compound & space group & theory & result \\
\hline
Mn5Co2 & R-3m, no. 166 & DFT (r2SCAN) & total magnetic moment per atom 0.00 Bohr magnetons per atom \\
BaMgGa2Al & I-4m2, no. 119 & DFT (r2SCAN) & 5p-projected electron count per Ba site in the occupied bands 5.9; DOS-weighted average of E − EF over occupied Ba 5p states -13.47 eV; 4s-projected electron count per Ga site in the occupied bands 1.3; DOS-weighted average of E − EF over occupied Ga 4s states -6.31 eV; 4p-projected electron count per Ga site in the occupied bands 2.8; DOS-weighted average of E − EF over occupied Ga 4p states -2.14 eV \\
Pd8Sn2Bi & Immm, no. 71 & DFT (r2SCAN) & DOS at EF 0.38 per eV per atom \\
C13H10CdCl2N6 & P-1 & r²SCAN+rVV10 & conduction-band effective mass at 9° from [101] 1.8 m0; electron effective mass at 5° from the normal to the ac plane 2.4 m0; conduction-band effective mass at 19° from [10−1] 5.3 m0 \\
Li3Sr2IrO6 & P-1, no. 2 & DFT (r2SCAN) & magnitude of the Ir spin magnetic moment with spin-orbit coupling 0.80 Bohr magnetons \\
HfTiMnFe & P4mm, no. 99 & DFT (r2SCAN) & heat of formation -0.10 eV per atom \\
half-Heusler ZrNiGe & - & DFT (r2SCAN) & hull distance 0.0 meV atom⁻¹; cohesive energy 5.60 eV per atom; mass per unit volume 7.36 g/cm³ \\
Mg2CuAu4 & I4/mmm, no. 139 & DFT (r2SCAN) & avg. Im ε_inter for λ from 800 to 2500 nm 50 \\
Zr4Al3 & P6/mmm, no. 191 & DFT (r2SCAN) & volume-normalised absorption cross-section of a small spherical particle in water over 400–700 nm 16 μm²/μm³; volume-normalised absorption cross-section of a small spherical particle in water over 700–1350 nm 4.1 μm²/μm³ \\
ZrPdPtZn & F-43m, no. 216 & DFT (r2SCAN) & volume-normalised absorption cross-section of a small spherical particle in water over 400–700 nm 19 μm²/μm³; volume-normalised absorption cross-section of a small spherical particle in water over 700–1350 nm 7.1 μm²/μm³ \\
CaLaFeCrO6 & Pc, no. 7 & r²SCAN+U & bulk modulus B0 186 GPa \\
Hf2Co3Ni4 & Fmmm, no. 69 & DFT (r2SCAN) & total magnetic moment per atom 0.00 Bohr magnetons per atom \\